Calculated properties

Formula & System & Method & Remark & ⟨d(Si–O)⟩ over 3 O neighbors of the defect Si [angstrom] \\
\hline
sapphire (aluminum(III) oxide) & vacancy–Si defect pair (V_Al–Si_Al), defect charge +1, C3 point symmetry & RPBE at r2SCAN's lattice & the ground state's spin is unsure & 1.781 \\